* indium gallium oxide (amorphous, 1 In per 5 Ga), O atom (of a hydroxyl; neighbours Ga at 1.89 Å (which has 4 O), Ga at 1.90 Å (4 O); H at 1.018 Å; 1.02 Å from the defect) at interstitial H (charge +1; as a hydroxyl; nearest metals Ga at 2.3 Å, Ga at 2.5 Å, Ga at 2.6 Å, Ga at 3.0 Å and Ga at 3.2 Å): r²SCAN ΔSCF (remark: a learned potential made the glass; without the cell's charged background, about 0.2 eV higher per unit of positive charge) core-level O 1s binding-energy shift (relative to its element's mean in the defect-free film) 1.36 eV
* β-Si₃N₄(0001) slab terminated by 6.0 NH₂ and 6.0 NH per square nanometer of surface, O atom (in a molecule with no bond to the surface; bonded to H and O; donating an H bond to N; one of 2 alike) of intact adsorbed H2O2, coverage 0.67 per nm²: r²SCAN ΔSCF on r²SCAN+rVV10 geometries (remark: not checked against measurements; less sure, as electrons probably drifted into a level that the hole pulls down) core-level O 1s binding-energy shift (relative to O bonded to H and O in gaseous H2O2) -4.14 eV, final-state (screening) part of the O 1s shift (relative to O bonded to H and O in gaseous H2O2) -2.21 eV
* amorphous phase of In-Ga-Zn-O with 2:1:2 cation stoichiometry, O atom (of a hydroxyl; neighbours In at 2.10 Å (which has 5 O), In at 2.20 Å (6 O); H at 1.008 Å; 1.01 Å from the defect) at interstitial H (charge +1; as a hydroxyl; nearest metals Zn at 2.5 Å, In at 2.6 Å, In at 2.7 Å, Zn at 2.9 Å and In at 3.1 Å): r²SCAN ΔSCF (remark: a learned potential made the glass; without the cell's charged background, about 0.2 eV higher per unit of positive charge) core-level O 1s binding-energy shift (relative to its element's mean in the defect-free film) 0.98 eV
* amorphous SiO2 with 2.1 OSiMe3 and 2.1 OH per nm², O atom (in C11H20O2; bonded to H and C; donating an H bond to O) of reacted 2,2,6,6-tetramethyl-3,5-heptanedione (enol) (turned into C12H23O2 (with CH3 from the slab, on Si)), coverage 0.69 per nm²: r²SCAN ΔSCF on r²SCAN+rVV10 geometries (remark: not checked against measurements; one small patch, and a learned potential made the glass; the surface is metastable, as it has a lower form; other products may be lower) core-level O 1s binding-energy shift (relative to O bonded to H and C in gaseous Hthd) -0.90 eV, initial-state part of the O 1s shift (relative to O bonded to H and C in gaseous Hthd) -0.51 eV, final-state (screening) part of the O 1s shift (relative to O bonded to H and C in gaseous Hthd) -0.39 eV
* bixbyite diindium trioxide, Al(In)-Hf(In), charge +1, on the In site with 6 O at 2.18 Å and the In site with 6 O at 2.13 to 2.23 Å, atom: O with 1 Al at 2.05 Å, 1 Hf at 2.07 Å and 2 In at 2.30 to 2.32 Å, 2.0 Å from the defect: HSE06 ΔSCF on r²SCAN geometries (remark: such values missed their lab check) core-level O 1s binding-energy shift (relative to the perfect crystal) 0.40 eV
* bare, unpassivated (001) surface of the C54 polymorph of TiSi₂, O atom (bonded to C and Ti; one of 2 alike) of intact adsorbed Ti(OiPr)4, coverage 0.64 per nm²: RPBE ΔSCF on r²SCAN+rVV10 geometries (remark: not checked against measurements; the thin slab distorts; the surface is metastable, as it has a lower form) core-level O 1s binding-energy shift (relative to O bonded to C and Ti in gaseous Ti(OiPr)4, after adding the adsorbate-free surface's work function) -1.75 eV
* melt-quenched amorphous InGaZnO₄ (quench rate 3 K/ps), O atom (of those within 4 Å) whose 1s level changes most at an O vacancy holding one H (charge -1; with two electrons trapped on metals): HSE06 ΔSCF on r²SCAN geometries (remark: not checked against measurements; a learned potential made the glass; without the cell's charged background, about 0.2 eV higher per unit of positive charge; some sites may ionize in a larger cell; some sites include a lasting rearrangement of the glass; most sites are probably less stable than at charge +1) core-level O 1s binding-energy shift (relative to its element's mean in the defect-free film, mean over 29 sites) -0.41 eV, core-level O 1s binding-energy shift (relative to its element's mean in the defect-free film, lowest of 29 sites) -1.24 eV, core-level O 1s binding-energy shift (relative to its element's mean in the defect-free film, highest of 29 sites) 0.41 eV, core-level O 1s binding-energy shift (relative to its element's mean in the defect-free film, mean over the 3 sites where it's bonded to 2 Ga and 1 Zn) -0.30 eV, core-level O 1s binding-energy shift (relative to its element's mean in the defect-free film, mean over the 3 sites where it's bonded to 1 Ga and 2 Zn) -0.62 eV, core-level O 1s binding-energy shift (relative to its element's mean in the defect-free film, mean over the 4 sites where it's bonded to 1 In and 2 Ga) -0.36 eV
* non-crystalline HfO₂ carrying 6.7 fluorine atoms per nm² of surface, O atom (bonded to H and C; donating an H bond to F) of intact adsorbed acetic acid, coverage 0.84 per nm²: r²SCAN ΔSCF on r²SCAN+rVV10 geometries (remark: not checked against measurements; one small patch, and a learned potential made the glass; the surface is metastable, as it has a lower form; at best metastable, as a reacted form is lower; a bond of the surface opens) core-level O 1s binding-energy shift (relative to O bonded to H and C in gaseous AcOH) -0.01 eV, initial-state part of the O 1s shift (relative to O bonded to H and C in gaseous AcOH) 1.35 eV, final-state (screening) part of the O 1s shift (relative to O bonded to H and C in gaseous AcOH) -1.36 eV
* indium gallium oxide (amorphous, 1 In per 1 Ga), O atom (neighbours Ga at 1.85 Å (which has 4 O), Ga at 1.88 Å (5 O), In at 2.21 Å (5 O); 3.9 Å from the defect) at an O vacancy (charge +2; the missing O was bonded to 2 In and 1 Ga; nearest metals In at 2.1 Å, In at 2.7 Å, Ga at 3.0 Å, Ga at 3.0 Å and Ga at 3.2 Å): LAK ΔSCF on r²SCAN geometries (remark: not checked against measurements; a learned potential made the glass; includes a lasting rearrangement of the glass; without the cell's charged background, about 0.2 eV higher per unit of positive charge) core-level O 1s binding-energy shift (relative to its element's mean in the defect-free film) 0.01 eV
* MgO (space group Fm-3m), Al on Mg's site next to a vacancy of Mg, charge -1, atom: O with 1 Al at 1.90 Å and 4 Mg at 2.00 to 2.20 Å, 1.9 Å from the defect: r²SCAN ΔSCF (remark: such values missed their lab check) core-level O 1s binding-energy shift (relative to the perfect crystal) -0.56 eV, initial-state part of the O 1s shift (relative to the perfect crystal) -0.62 eV, final-state (screening) part of the O 1s shift (relative to the perfect crystal) 0.06 eV
* a-SiO₂/a-InGaZnO₄ stack, O atom (bonded to 1 H at 0.96 Å, 2 Zn at 2.07 to 2.16 Å and 1 In at 2.32 Å; bonded to the added H; 2.7 Å into the amorphous InGaZnO4 from the interface) at an O vacancy with added H (charge +3; 3.0 Å into the amorphous InGaZnO4 from the interface) in a stack: HSE06 ΔSCF (remark: atoms' shifts narrowly missed their lab check; one small model of the interface; includes a wider rearrangement of the stack; an unsure alignment; atoms move off their sites; the passivant doesn't stay bonded at the defect) core-level O 1s binding-energy shift (relative to the mean line inside the amorphous InGaZnO4 without the defect) 2.05 eV
* HfO2 on GaN(0001), O atom (bonded to 3 Hf at 2.05 to 2.14 Å; 3.0 Å from the defect's centre; 1.5 Å into the amorphous HfO2 from the interface at the N face (000-1) of GaN) at an N dangling bond (backed by three Ga) (charge -1; 1.1 Å into the GaN from the interface at the N face (000-1) of GaN) in a stack: PBEsol ΔSCF on HSE06 geometries (remark: atoms' shifts narrowly missed their lab check; one small model of the interface) core-level O 1s binding-energy shift (relative to the same atom without the defect) -0.17 eV, initial-state part of the O 1s shift (relative to the same atom without the defect) -0.16 eV, final-state (screening) part of the O 1s shift (relative to the same atom without the defect) -0.01 eV
* Ti₃AlC(001)/m-HfO₂(001)/Ti₃AlC(001) stack, O atom (bonded to 1 Si at 1.67 Å and 2 Hf at 2.13 to 2.24 Å; bonded to the added Si; 4.4 Å into the monoclinic HfO2(001) from the electrode's outer plane) at Si on Hf's site (2.9 Å into the monoclinic HfO2(001) from the electrode's outer plane) in a stack: r²SCAN ΔSCF (remark: atoms' shifts narrowly missed their lab check; one small model of the interface; the stack's own moments are left out; the shift's zero is unsure by a few tenths of an eV) core-level O 1s binding-energy shift (relative to the mean line 3 to 5.5 Å from the metal in the monoclinic HfO2(001) without the defect) 0.90 eV
* amorphous In-Ga-Zn oxide (In:Ga:Zn = 1:1:2), O atom (neighbours Zn at 1.96 Å (which has 5 O), Zn at 1.99 Å (3 O), Zn at 2.00 Å (3 O), Zn at 2.00 Å (4 O); 2.54 Å from the defect) at an O vacancy holding one H (charge -1; as H on metal; the missing O was bonded to 2 Ga and 1 Zn; nearest metals Ga at 1.5 Å, Ga at 1.7 Å, Zn at 2.1 Å, Zn at 3.2 Å and Zn at 3.4 Å): LAK ΔSCF on r²SCAN geometries (remark: not checked against measurements; a learned potential made the glass; metals trap two of the electrons, and in HSE06 such forms are almost never as stable as charge +1; without the cell's charged background, about 0.2 eV higher per unit of positive charge) core-level O 1s binding-energy shift (relative to its element's mean in the defect-free film) -0.79 eV
* a-Ga₂O₃, O atom (neighbours Ga at 1.77 Å (which has 4 O), Ga at 1.78 Å (4 O); 1.89 Å from the defect) at an O vacancy (charge +2; the missing O was bonded to 3 Ga; nearest metals Ga at 2.4 Å, Ga at 2.7 Å, Ga at 2.8 Å, Ga at 3.0 Å and Ga at 3.0 Å): r²SCAN ΔSCF (remark: not checked against measurements; a learned potential made the glass; without the cell's charged background, about 0.2 eV higher per unit of positive charge) core-level O 1s binding-energy shift (relative to its element's mean in the defect-free film) -1.15 eV
* amorphous In-Ga-Zn oxide (In:Ga:Zn = 1:3:6), O atom (neighbours Zn at 1.90 Å (which has 4 O), Zn at 1.97 Å (4 O), Zn at 2.00 Å (4 O), Zn at 2.09 Å (5 O); 3.06 Å from the defect) at an O vacancy with one H 4.0 Å away (charge -1; as H on metal; the missing O was bonded to 2 Ga and 2 Zn; the metals nearest to the vacant site are Ga at 1.3 Å, Zn at 1.8 Å, Zn at 2.0 Å, Zn at 3.1 Å and Ga at 3.6 Å): LAK ΔSCF on r²SCAN geometries (remark: not checked against measurements; a learned potential made the glass; metals trap two of the electrons, and in HSE06 such forms are almost never as stable as charge +1; includes a lasting rearrangement of the glass; without the cell's charged background, about 0.2 eV higher per unit of positive charge) core-level O 1s binding-energy shift (relative to its element's mean in the defect-free film) -0.19 eV